Computed values

| compound | space group | method | highest spin moment of any atom [μB] |
|---|---|---|---|
| AcRuCoO6 | P312 | HSE06 hybrid DFT | 1.688 |
| Pu2SOCl2 | P-4m2 | DFT (PBEsol) | 4.644 |